bare TiC(100) slab, reaction BuSH → SBu* + H* (by S-H scission; BuSH = butanethiol), 1.21 nm² cell by r2SCAN+rVV10 => transition-state Bader charge of the reacting S atom -0.38 e, transition-state Bader charge of the reacting H atom 0.19 e
bare Cu(111) slab, reaction C2H5S* + H2 → EtSH + H* at a full inhibitor layer of ethanethiol (bound by EtSH → C2H5S* + ½ H2; 6.1 per nm²), 1.48 nm² cell by r2SCAN+rVV10 => transition-state Bader charge of the reacting S atom -0.35 e
amorphous Al2O3 with 7.2 OH per nm², reaction [C2H5S]* + Mo(CO)6 → [C2H5S]Mo(CO)5* + CO at a full inhibitor layer of ethanethiol (bound by EtSH + OH* → C2H5S* + H2O; 4.5 per nm²), 1.11 nm² cell by r2SCAN+rVV10 (remark: one patch of a glass that a learned potential made; the slab has a lower form) => transition-state Bader charge of the reacting S atom -0.78 e, transition-state Bader charge of the reacting Mo atom 1.43 e, transition-state Bader charge of the reacting C atom 1.12 e